Computed values

DFT (PBE) gives the (11-20) facet of hexagonal TiSiC2 [P6_3mc, hexagonal] (film 8.0 angstroms in thickness) an electron affinity of 3.40 eV.